Simulation summary

CsCl-type nickel monoaluminide(110) surface, 4.0 Å thin film by optB86b-vdW (remark: doubtful: it includes the strain energy of another functional's geometry) → surface energy 1.9 J/m²
CsYAg8 (C2/m), (010) surface, 4.7 Å film by DFT-PBE → surface energy 0.5 J/m²
Ta2O5 (Pmmn), (100) surface, 9.7 Å film by DFT-r2SCAN (remark: doubtful: it includes the strain energy of another functional's geometry) → surface energy 0.9 J/m²
Sr2MgWO6 (I4/m), (100) surface, 5.6 Å film by DFT-r2SCAN → surface energy 1.3 J/m²
CuAl3(10-10) surface (P-3m1, no. 164), 4.8 Å thin film by DFT-PBE (remark: doubtful: it includes the strain energy of another functional's geometry) → surface energy 0.6 J/m²
rutile stannic oxide(001) surface, 4.8 Å thin film by rigid-ion Morse (force field) → surface energy 2.7 J/m²
D022 vanadium trialuminide(100) surface (I4/mmm, no. 139), 3.8 Å thin film by DFT-PBE → surface energy 1.9 J/m²
MgZn3O4 (Amm2), (010) surface, 4.0 Å film by DFT-PBE → surface energy 2.6 J/m²
B2 AuZn(110) surface (Pm-3m, no. 221), 9.0 Å thin film by DFT-r2SCAN (remark: doubtful: it includes the strain energy of another functional's geometry) → surface energy 0.9 J/m²
InGa3As2Sb2 (P3m1), (11-20) surface, 8.6 Å film by DFT-r2SCAN → surface energy 0.4 J/m²
Co2NiSi6(110) surface (Immm, no. 71), 12.2 Å thin film by DFT (LDA) → surface energy 1.7 J/m²
Ag2Ni3Sn2 (Cm), (010) surface, 6.0 Å film by DFT (LDA) (remark: doubtful: it includes the strain energy of another functional's geometry) → surface energy 1.3 J/m²
Ti (Fm-3m), (110) surface, 17.2 Å film by PET-OMat-S (machine-learned potential) → surface energy 1.8 J/m² [observed: Ti (phase not stated): mean surface energy 1.7 J/m² (high temperature, printed temperature unit doubtful)]
LiAg2Cd(110) surface (Fm-3m, no. 225), 4.7 Å thin film by PET-MAD-S 1.6 (machine-learned potential) → surface energy 0.7 J/m²
FeTeS(100) surface (Pmn21, no. 31), 7.2 Å thin film by DFT-PBE (remark: doubtful: it includes the strain energy of another functional's geometry) → surface energy 0.9 J/m²
bismuth oxytelluride(101) surface (I4/mmm, no. 139), 11.5 Å thin film by DFT-PBE → surface energy 0.4 J/m²
trigonal tellurium(0001) surface, 8.0 Å thin film by DFT (LDA) → surface energy 0.8 J/m²
full-Heusler MnNi2Al(110) surface, 6.1 Å thin film by PET-OMat-S (machine-learned potential) → surface energy 1.8 J/m²
rocksalt zinc(II) oxide(110) surface (Fm-3m, no. 225), 7.7 Å thin film by rigid-ion Morse (force field) → surface energy 1.9 J/m²
TaReS2Te2(110) surface (Imm2, no. 44), 15.3 Å thin film by DFT-PBEsol → surface energy 0.6 J/m²
Ti4O5(100) surface (I4/m, no. 87), 6.6 Å thin film by CHGNet 0.3.0 (machine-learned potential) → surface energy 0.5 J/m²
cementite-type Pd3P(010) surface, 3.7 Å thin film by DFT-PBE (remark: doubtful: it includes the strain energy of another functional's geometry) → surface energy 1.2 J/m²
HfZrSi2(100) surface (Pmn21, no. 31), 3.8 Å thin film by DFT-r2SCAN (remark: doubtful: it includes the strain energy of another functional's geometry) → surface energy 2.0 J/m²
Ag3Al4(11-20) surface (R3m, no. 160), 4.4 Å thin film by DFT-PBE (remark: doubtful: it includes the strain energy of another functional's geometry) → surface energy 1.0 J/m²